Simulation summary

1. amorphous InGaZnO4 of low density (5.53 g/cm³), Ga atom (bonded to 4 O; 3.94 Å from the defect) at an O vacancy holding two H (charge 0; as two H on metals; the missing O was bonded to 4 In; nearest metals In at 2.1 Å, In at 2.3 Å, In at 2.3 Å, In at 2.5 Å and Zn at 3.5 Å): DFT (r2SCAN) (remark: such values missed their lab check; a learned potential made the glass; the structure isn't a minimum in HSE06) NQCC C_Q for Ga-71 -11.9 MHz, ηQ 0.78